ordered Ga<sub>0.5</sub>Al<sub>0.5</sub>As<sub>0.5</sub>Sb<sub>0.5</sub> (Cm) by PBE (remark: without LO-TO splitting) -> top zone-centre optical mode 335 cm-1
Ag<sub>2</sub>ZnSiSe<sub>4</sub> (I-4) by MACE-MPA-0 (machine-learned potential) (remark: without LO-TO splitting) -> top zone-centre optical mode 360 cm-1